Simulation summary

| compound | system | theory | remark | result |
|---|---|---|---|---|
| t-phase ZrO$_2$ (P42/nmc) anion-doped with S on 1.56% of the anion sublattice | stress-free, Zr32O63S cell | DFT-r2SCAN | the same calculation in r2SCAN+rVV10 missed its lab check; the tetragonal cell is distorted, and is tetragonal only on average; functionals disagree widely | orientationally averaged static dielectric constant, clamped cell 43.9; lowest eigenvalue of the clamped static dielectric tensor 19.2; intermediate principal value of the clamped static dielectric tensor 53.9; maximum principal static dielectric constant, strain-clamped 58.7 |
| anatase TiO$_2$ supercell of 16 formula units with 1 Ti replaced by Zn and 2 H added interstitially | lowest arrangement found, stress-free, space group P1, the ideal anatase cell's axes a ≤ b, single domain at 0 K and fixed strain | DFT (LDA) | the same calculation in r2SCAN+rVV10 missed its lab check | orientationally averaged static dielectric constant 40.5; a-axis static dielectric constant 47.2; static relative permittivity along the b axis 49.7; static permittivity ε$_c$ 24.7 |
| Ruddlesden-Popper Sr5Ti4O13 with 4 Pb for Sr in 2 formula units | lowest arrangement found, stress-free, space group P-1, the ideal Ruddlesden-Popper cell's axes a ≤ b, single domain at 0 K and fixed strain | DFT-PBEsol | the same calculation in r2SCAN+rVV10 missed its lab check | orientationally averaged static dielectric constant 186; a-axis static dielectric constant 298; static relative permittivity along the b axis 55.9; static permittivity ε$_c$ 205 |
| La-substituted BaZrO$_3$ perovskite (2 La replacing Ba, 1 Ba vacancy, 8-f.u. cell) | lowest arrangement found, stress-free, space group Pm, pseudocubic axes a ≤ b ≤ c, single domain at 0 K and fixed strain | DFT (LDA) | the same calculation in r2SCAN+rVV10 missed its lab check; the cell is polar, so this may be a frozen ferroelectric's response | orientationally averaged static dielectric constant 39.3; a-axis static dielectric constant 50.8; static relative permittivity along the b axis 33.3; static permittivity ε$_c$ 33.9 |
| HfO$_2$ in the polar orthorhombic Pca2_1 structure with Sr replacing 3.12% of the cations and O vacancies on 1.56% (compensating) and 3.12% (uncompensated) of the O sites | stress-free, one quasi-random Hf31SrO61 cell | r2SCAN+rVV10 | not checked against measurements | orientationally averaged static dielectric constant, clamped cell 21.4; mean high-frequency relative permittivity 5.01; static dielectric tensor component ε$_{11}$ at fixed strain, with 1 along the long axis a 19.2; constant-strain static dielectric constant, b-axis component 22.4; static relative permittivity ε$_r$ along the polar c-axis at constant strain 22.5 |
| rutile TiO$_2$ supercell (16 formula units) containing 1 interstitial H plus 1 Bi substituting for Ti | lowest arrangement found, stress-free, space group P1, the ideal rutile cell's axes a ≤ b, single domain at 0 K and fixed strain | DFT-PBEsol | the same calculation in r2SCAN+rVV10 missed its lab check; the rutile cell can't hold a distortion that may lower it; a very soft mode makes the permittivity uncertain along one axis; functionals disagree on how polar it is; the cell is polar, so this may be a frozen ferroelectric's response; undoped rutile TiO2 comes out much too soft | orientationally averaged static dielectric constant 337; a-axis static dielectric constant 179; static relative permittivity along the b axis 245; static permittivity ε$_c$ 590 |
| (111)-oriented BaTiO$_3$/BaZrO$_3$ perovskite superlattice | 3 and 1 cation planes in turn, stress-free, space group P1, pseudocubic axes a ≤ b ≤ c, single domain at 0 K and fixed strain | DFT-PBEsol | the same calculation in r2SCAN+rVV10 missed its lab check; functionals give different space groups; the cell is polar, so this may be a frozen ferroelectric's response | orientationally averaged static dielectric constant 119; out-of-plane ε$_s$ 107; a-axis static dielectric constant 168; static relative permittivity along the b axis 125; static permittivity ε$_c$ 64.0 |
| perovskite BaTiO3 with 3 Nd for Ba and 3 Al for Ti in 8 formula units | one quasi-random cell, stress-free, space group P1, pseudocubic axes a ≤ b ≤ c, single domain at 0 K and fixed strain | r2SCAN+rVV10 with PBEsol's Born charges and ε∞ | this method missed its lab check; a very soft mode makes the permittivity uncertain along one axis; functionals disagree over twofold along one direction; the cell is polar, so this may be a frozen ferroelectric's response | orientationally averaged static dielectric constant 159; a-axis static dielectric constant 58.0; static relative permittivity along the b axis 295; static permittivity ε$_c$ 125 |
| monoclinic (P21/c) ZrO2 with La on 3.12% of the cation sites and V on 3.12% of the cation sites | stress-free, one quasi-random Zr30LaVO64 cell | r2SCAN+rVV10 | - | orientationally averaged static dielectric constant, clamped cell 21.7; lowest eigenvalue of the clamped static dielectric tensor 17.4; intermediate principal value of the clamped static dielectric tensor 22.2; maximum principal static dielectric constant, strain-clamped 25.5 |
| t-phase HfO$_2$ (P42/nmc) anion-doped with S on 3.12% of the anion sublattice | stress-free, Hf32O62S2 cell | DFT-PBEsol | the same calculation in r2SCAN+rVV10 missed its lab check; the tetragonal cell is distorted, and is tetragonal only on average | orientationally averaged static dielectric constant, clamped cell 30.5; lowest eigenvalue of the clamped static dielectric tensor 24.9; intermediate principal value of the clamped static dielectric tensor 30.8; maximum principal static dielectric constant, strain-clamped 35.7 |
| (110)-oriented BaTiO$_3$/BaZrO$_3$ perovskite superlattice | 1 and 1 cation planes in turn, stress-free, space group P4mm, pseudocubic axes a ≤ b, single domain at 0 K and fixed strain | DFT (LDA) | the same calculation in r2SCAN+rVV10 missed its lab check; the cell is polar, so this may be a frozen ferroelectric's response | orientationally averaged static dielectric constant 50.4; out-of-plane ε$_s$ 61.3; a-axis static dielectric constant 61.3; static relative permittivity along the b axis 61.3; static permittivity ε$_c$ 28.6 |
| Y- and Mo-codoped o-HfO$_2$ (Pca2₁), Y at 12.5% and Mo at 6.25% of the cation sublattice | stress-free, one quasi-random Hf26Y4Mo2O64 cell | r2SCAN+rVV10 | - | orientationally averaged static dielectric constant, clamped cell 22.9; static dielectric tensor component ε$_{11}$ at fixed strain, with 1 along the long axis a 19.1; constant-strain static dielectric constant, b-axis component 25.3; static relative permittivity ε$_r$ along the polar c-axis at constant strain 24.2 |